Calculated properties

## Br3 I3 La1 Y1 (R3)
r2SCAN+U, at the ground state's structure results
estimated energy of the trivalent cerium 5d state below the bottom of the conduction band: 0.76 eV

## B4 H2 N4 O7 Si4 (C2)
DFT-r2SCAN results
atomic volume: 12 Å^3/atom

## Ga3 Rb1 Te4 (Pbam)
r2SCAN+rVV10 results
shear modulus μ: 11 GPa
Young's modulus of elasticity: 29 GPa

## Cs1 N4 Ta1 W1 (R-3m)
r2SCAN+rVV10 results
shear modulus μ: 23 GPa
Young's modulus of elasticity: 61 GPa